Simulation summary

Q: What does r²SCAN ΔSCF on r²SCAN+rVV10 geometries give for a surface Pt atom (bonded to 9 Pt, and to C and O of the adsorbate; 0.4 Å above the adsorbate-free surface's top heavy atom) beside the adsorbed product of the step OMe* → O* + CH3* (earlier: OMe is adsorbed alone) on bare Pt(111) (coverage 0.94 per nm²) (remark: the program warned about the relaxation's electronic state; the product may have lower forms)?
A: The Pt 4f7/2 BE (vs. EF, one-point calibration to experiment) is 71.78 eV, the Pt 4f7/2 relative binding energy (substrate line set to zero) is 0.72 eV, the Pt 4f7/2 initial-state shift vs. the substrate line is 0.34 eV and the final-state contribution to the Pt 4f7/2 core-level shift relative to the substrate peak is 0.38 eV.